Computed values

Within DFT-PBEsol, the (10-10) face of TaFeB in P-62m, No. 189 (10.2 Å thick film) (remark: doubtful) is found to have a net magnetic moment μ of 0.1 Bohr magnetons per atom. Within vdW-DF, MnFe2PdNi2 in P4mm is found to have a net magnetic moment μ of 1.8 Bohr magnetons per atom. Within DFT-r2SCAN, the (110) surface of NiTaO4 in I41md (9.3 Å film) is found to have a net magnetic moment μ of 0.2 Bohr magnetons per atom. Within HSE12s, the (0 0 1) face of Ti2V2C3 in C2/m, No. 12 (14.8 Å thick film) is found to have a net magnetic moment μ of 0.2 Bohr magnetons per atom. Within WC, the (0 0 1) face of thulium monoantimonide (TmSb) in Fm-3m, No. 225 (12.2 Å thick film) is found to have a net magnetic moment μ of 0.8 Bohr magnetons per atom. Within DFT (LDA), TaV3Te8 in R-3m is found to have a net magnetic moment μ of 0.3 Bohr magnetons per atom. The (1 0 0) face of tetragonal strontium cobalt tungstate (11.0 Å thick film) was studied in HISS (remark: not the ground state), where its net magnetic moment μ equals 0.3 Bohr magnetons per atom. A sheet of manganese disulphide (MnS2) in R-3m, No. 166 (4-layer slab) was studied in rVV10, where its net magnetic moment μ equals 1.0 Bohr magnetons per atom. A sheet of MnAsSe4 in C2/m, No. 12 (1L) was studied in r2SCAN+rVV10, where its net magnetic moment μ equals 0.4 Bohr magnetons per atom. The (1 1 0) face of Ir2Co in I4/mmm, No. 139 (9.4 Å thick film) was studied in DFT-r2SCAN, where its net magnetic moment μ equals 0.8 Bohr magnetons per atom. A (11-20) film of Fe3CoNi (about 7 Å thick, with Al for the outermost Fe) was studied in WC, where its net magnetic moment μ equals 1.3 Bohr magnetons per atom. The (10-10) face of La2CrAl3 in P63/mmc, No. 194 (9.9 Å thick film) was studied in DFT-PBEsol, where its net magnetic moment μ equals 0.5 Bohr magnetons per atom. Within DFT-PBEsol, Ru2CoAl2 in I4/mmm, No. 139 is found to have a net magnetic moment μ of 0.5 Bohr magnetons per atom. Within r2SCAN+SOC, the (1 0 0) face of SrMnIrP2 in I-4m2, No. 119 (3.9 Å thick film) is found to have a net magnetic moment μ of 0.8 Bohr magnetons per atom. Cr3NAs in I4/mcm, No. 140 was studied in DFT-r2SCAN, where its net magnetic moment μ equals 0.7 Bohr magnetons per atom. Within HISS, the (0 1 0) face of Mn5FeCo6 in Cmmm, No. 65 (17.9 Å thick film) (remark: doubtful: the cells may be in different spin or electronic states, so their differences needn't come from the stated change) is found to have a net magnetic moment μ of 2.7 Bohr magnetons per atom. Cu4MnSe4 in I-42m, No. 121 was studied in DFT-HSE06, where its net magnetic moment μ equals 0.3 Bohr magnetons per atom. Within DFT-HSE06, the (010) surface of MnCu2Zn6 in C2/m (3.8 Å film) (remark: not the ground state) is found to have a net magnetic moment μ of 0.5 Bohr magnetons per atom. Within DFT-HSE06, Mn2FeCo in I-4m2 is found to have a net magnetic moment μ of 2.9 Bohr magnetons per atom. Within r2SCAN+D3(BJ)-ATM, the (1 1 0) face of TiVRhGa in F-43m, No. 216 (4.3 Å thick film) is found to have a net magnetic moment μ of 0.8 Bohr magnetons per atom. Within DFT-HSE06, the (1 1 0) face of Ba2PoMnO6 in Fm-3m, No. 225 (11.6 Å thick film) (remark: not the ground state) is found to have a net magnetic moment μ of 0.3 Bohr magnetons per atom. Within r2SCAN+SOC, the (10-10) face of FeCoSi in P-62m, No. 189 (5.1 Å thick film) is found to have a net magnetic moment μ of 1.2 Bohr magnetons per atom. The (1 0 0) face of YFe2BSi in I4mm, No. 107 (5.6 Å thick film) was studied in HISS, where its net magnetic moment μ equals 0.9 Bohr magnetons per atom. Within AM05, the (0001) surface of MnNi3 in P63/mmc (6.1 Å film) is found to have a net magnetic moment μ of 1.3 Bohr magnetons per atom.